Calculated properties

Q: What does DFT (r2SCAN) give for B2 AgSc?
A: The ρ_calc is 6.37 g/cm^3, the energy above the convex hull of competing phases is -22 meV per atom, the cohesive energy (E_coh) is 3.71 eV/atom and the total DOS at the Fermi energy is 0.68 per eV per atom.

Task: estimate the DFT (r2SCAN) result for Lu5Ni2Pb (I4/mcm).
Answer: ρ_calc 10.84 g/cm^3, energy above the convex hull of competing phases 26 meV per atom, cohesive energy (E_coh) 4.64 eV/atom and total DOS at the Fermi energy 0.80 per eV per atom

Q: What does DFT-PBEsol give for InCo (P4/nmm, tetragonal)?
A: The ρ_calc is 8.00 g/cm^3, the energy above the convex hull of competing phases is 172 meV per atom and the total DOS at the Fermi energy is 0.87 per eV per atom.

Q: What does DFT (r2SCAN) give for perovskite AlTi3C?
A: The ρ_calc is 4.19 g/cm^3, the energy above the convex hull of competing phases is -10 meV per atom, the cohesive energy (E_coh) is 5.72 eV/atom and the total DOS at the Fermi energy is 0.53 per eV per atom.

Q: What does DFT (r2SCAN) give for Al5Ni2La (Immm, orthorhombic)?
A: The ρ_calc is 4.78 g/cm^3, the energy above the convex hull of competing phases is -33 meV per atom, the cohesive energy (E_coh) is 4.54 eV/atom and the total DOS at the Fermi energy is 0.31 per eV per atom.

Q: What does DFT (r2SCAN) give for ZrSnO4 (Cmmm)?
A: The ρ_calc is 6.06 g/cm^3, the energy above the convex hull of competing phases is 41 meV per atom and the cohesive energy (E_coh) is 6.15 eV/atom.

Q: What does DFT (r2SCAN) give for CdCa4Se5 (R3m, rhombohedral)?
A: The ρ_calc is 3.27 g/cm^3, the energy above the convex hull of competing phases is 263 meV per atom and the cohesive energy (E_coh) is 3.95 eV/atom.

Task: estimate the DFT (r2SCAN) result for Al2InN3 (Cmc2_1, orthorhombic).
Answer: ρ_calc 4.92 g/cm^3, energy above the convex hull of competing phases 8 meV per atom and cohesive energy (E_coh) 5.11 eV/atom

Q: What does DFT (r2SCAN) give for Li2CdAl (Pmma)?
A: The ρ_calc is 3.74 g/cm^3, the energy above the convex hull of competing phases is -5 meV per atom, the cohesive energy (E_coh) is 2.20 eV/atom and the total DOS at the Fermi energy is 0.22 per eV per atom.

Task: estimate the DFT (r2SCAN) result for AgLa3GeS7 (P6_3, hexagonal).
Answer: ρ_calc 4.87 g/cm^3, energy above the convex hull of competing phases -36 meV per atom and cohesive energy (E_coh) 5.02 eV/atom
When it is measured, the density is 4.966 g/cm³ (hexagonal, calculated from X-ray cell).

Task: estimate the DFT (r2SCAN) result for LiSmMo2O8 (I-4).
Answer: ρ_calc 5.23 g/cm^3 and energy above the convex hull of competing phases 6 meV per atom

Task: estimate the r2SCAN+rVV10 result for ZnAl2Te4 (I-4).
Answer: ρ_calc 4.91 g/cm^3, energy above the convex hull of competing phases -24 meV per atom and cohesive energy (E_coh) 3.29 eV/atom
When it is measured, the density is 4.95 g/cm³ (defect chalcopyrite (uncertain)).

Q: What does DFT (r2SCAN) give for Ca2O2Cl2 (C2/m, monoclinic)?
A: The ρ_calc is 2.53 g/cm^3, the energy above the convex hull of competing phases is 33 meV per atom and the cohesive energy (E_coh) is 4.50 eV/atom.

Q: What does r2SCAN+rVV10 give for Bi2SnPr4 (I-42d, tetragonal)?
A: The ρ_calc is 8.03 g/cm^3, the energy above the convex hull of competing phases is 18 meV per atom and the total DOS at the Fermi energy is 0.76 per eV per atom.

Task: estimate the r2SCAN+rVV10 result for Bi2OS2 (P4/nmm).
Answer: ρ_calc 7.62 g/cm^3, energy above the convex hull of competing phases -6 meV per atom and cohesive energy (E_coh) 3.58 eV/atom

Q: What does DFT (r2SCAN) give for MgSb2Te4 (R-3m, rhombohedral)?
A: The ρ_calc is 5.72 g/cm^3, the energy above the convex hull of competing phases is 22 meV per atom and the cohesive energy (E_coh) is 2.64 eV/atom.